Calculations on a C atom (bonded to 3 Si at 1.78 to 1.79 Å; 2.1 Å from the defect's centre; 3.1 Å into the 4H-SiC from the interface at the C face (000-1) of 4H-SiC) at a Si vacancy (charge -3; spin moment 1 μB; 3.9 Å into the 4H-SiC from the interface at the C face (000-1) of 4H-SiC) in a stack of atomistic model 4 of SiO₂ on the basal planes of 4H-SiC with PBEsol ΔSCF on HSE06 geometries (remark: atoms' shifts narrowly missed their lab check; one small model of the interface; the mean of any spin-split line) yield a C 1s binding energy shift with respect to the same atom without the defect of -2.84 eV. With r²SCAN ΔSCF on r²SCAN+rVV10 geometries, we obtain for a C atom (in C2H5S; bonded to 2 H, C and S) of the adsorbed product of the step OH* + EtSH → SEt* + H2O on hydroxylated hexagonal La2O3(0001), with 10.0 OH per nm² (coverage 0.83 per nm²) (remark: not checked against measurements; one of several forms of this termination; the surface is metastable, as it has a lower form; the product may have lower forms; a little less sure, as it converged slowly) a core-level C 1s binding-energy shift (relative to C bonded to 2 H, C and S in gaseous EtSH) of -2.23 eV and a final-state (screening) part of the C 1s shift (relative to C bonded to 2 H, C and S in gaseous EtSH) of -1.46 eV. Calculations on a C atom (in C3H7O; bonded to H, O and 2 C) of reacted acetone (turned into C3H7O (with H from the slab, on Si)) on Si(100)-(2×1), with one OH and one H on each dimer, and every OH on the same side of the row (coverage 0.85 per nm²) with HSE06 ΔSCF on r²SCAN+rVV10 geometries (remark: not checked against measurements; other products may be lower) yield a core-level C 1s binding-energy shift (relative to C bonded to O and 2 C in gaseous acetone) of -3.13 eV. With PBEsol ΔSCF on r²SCAN+rVV10 geometries, we obtain for a C atom (bonded to 2 H and 2 C; 1.9 Å above the adsorbate-free surface's top heavy atom) of intact adsorbed 3-hexyne on Mo(110)-(2×1) with 0.5 ML of O in threefold hollow sites (surface concentration Γ = 0.89 nm⁻²) (remark: not checked against measurements; a bond of the surface opens) a core-level C 1s binding-energy shift (relative to C bonded to 2 H and 2 C in gaseous hexyne, after adding the adsorbate-free surface's work function) of -1.73 eV.